LAK predicts that Mg3ZrIr4 (space group P4/mmm) has an electronic DOS in a window of about ±0.2 eV centered on the Fermi energy of 0.339 states/eV per atom.